formula, case, functional, remark, mean nearest-neighbor distance of P [Å], shortest nearest-neighbor distance of P [Å], longest nearest-neighbor distance of P [Å], displacement of P from the lattice site [Å], mean nearest-neighbor distance of the replaced atom in the undoped host [Å], mean linear lattice strain if the cell were freed [%]
ZnO (P63mc) at a doping level of 1.2×10²¹ cm⁻³ (2.78% substitution of Zn by P), "periodic array of neutral dopants, at the undoped r2SCAN lattice, site symmetry m", r2SCAN meta-GGA, "not checked against measurements; another form is close in energy, and other methods may prefer it", 1.987, 1.651, 2.984, 0.09, 1.973, 0.194